r²SCAN on r²SCAN+rVV10 geometries gives a C atom (in C6H17N2OZr; bonded to 3 H and N; C-N 1.45 Å) of the adsorbed product of the step O-Zr(NEtMe)3* + H2O → O-Zr(NEtMe)2(OH)* + HNEtMe (earlier: Zr(NEtMe)4 binds at O-H and loses NEtMe as HNEtMe) on silanol-terminated SiO2 (α-cristobalite, (101) face) with 4.9 single ≡Si–OH sites per nm² (adsorbed at a surface density of 0.61 × 10¹⁴ per cm²) (remark: the product may have lower forms) a Bader charge of C (ground state) of 0.35 e, a Bader charge of C (with the core hole, counting its charge) of -0.76 e and an adsorbate's gain of Bader electrons with the core hole (which overstates the charge transfer) of 0.09.